Simulation summary

PuPd2Au4 (I4/mmm); DFT (r2SCAN); mean atomic volume 18.8 Å^3/atom
Au₃Mn (#139); DFT (r2SCAN); mean atomic volume 17.0 Å^3/atom